formula; symmetry; theory; remark; d14 coefficient [pC/N]
Mg4P6N12Te; I-43m; DFT (r2SCAN); signs depend on the cell's orientation; 3.8